HSE06 on r2SCAN geometries predicts that Bi-substituted diamond (Fd-3m, Bi/(Bi+C) = 1.56%, Bi content 2.8×10²¹ cm⁻³) (neutral dopants arranged periodically, fixed undoped r2SCAN cell, without spin-orbit interaction) (remark: not checked against measurements) has a mean energy of the Bi s level in the conduction band (above the valence band edge) of 5.14 eV, a bottom of the Bi s level in the conduction band (above the valence band edge) of 5.12 eV, a top of the Bi s level in the conduction band (above the valence band edge) of 5.15 eV, a filling of the Bi s level in the conduction band of 0.0 % and a share on Bi of the Bi s level in the conduction band of 35 %.